Computed values

Task: estimate the transition-state theory on r2SCAN+rVV10 result for the etch step (*Si)(*SiH)2SiF + HF(g) + NH3(g) → (*Si)(*SiH)SiF2 + *SiH2 + NH3(g) (HF breaking the Si-Si chain bond, with NH3 as the proton's relay) on Si(110), with one H on each top Si atom (1.25 nm² cell) (remark: this method missed its lab check on barriers).
Answer: log10 of the rate constant in s⁻¹ for reaction from the adsorbed state at 25 °C -8.6, log10 of the rate constant in s⁻¹ for reaction from the adsorbed state at 250 °C 0.1 and log10 of the rate constant in s⁻¹ for reaction from the adsorbed state at 600 °C 4.8

Task: estimate the transition-state theory on ωB97M-V//r2SCAN+rVV10 with a CCSD(T) cluster correction result for the reaction O-H* + SiMe3(OEt) → O-SiMe2(OEt)* + CH4 (first ligand exchange) on hydroxylated (101) surface of α-cristobalite SiO2, 4.9 OH nm⁻², all single silanols (1.63 nm² cell) (remark: r2SCAN+rVV10 missed its lab check on barriers).
Answer: log10 of the rate constant in s⁻¹ from the adsorbed state at 100 °C -16.0, log10 of the rate constant in s⁻¹ from the adsorbed state at 200 °C -10.2, log10 of the rate constant in s⁻¹ from the adsorbed state at 300 °C -6.3 and log10 of the rate constant in s⁻¹ from the adsorbed state at 400 °C -3.7

Task: estimate the transition-state theory on rev-vdW-DF2//r2SCAN+rVV10 result for the reaction H* + H* → H2(g) (recombinative desorption) at facing atoms of two dimer rows (Si-H and Ge-H) on Si(001)-2x1:H (2.36 nm² cell) (remark: r2SCAN+rVV10 missed its lab check on barriers; the path was followed in a higher electronic state).
Answer: common logarithm of the reaction rate constant over the barrier (s⁻¹) at T = 400 °C -1.2, common logarithm of the reaction rate constant over the barrier (s⁻¹) at T = 600 °C 2.1, common logarithm of the reaction rate constant over the barrier (s⁻¹) at T = 800 °C 4.2 and common logarithm of the reaction rate constant over the barrier (s⁻¹) at T = 1000 °C 5.6